Simulation summary

Calculations on the (010) SnSi₅ surface in Imm2 (H-terminated 5.9 Å slab) with HSE06@PBE yield an ionization potential (IP) of 4.65 eV. Calculations on Ca2CdC3N6 in C2/m with r²SCAN yield a hole effective mass (harmonic mean over directions) of 1.113 m_0.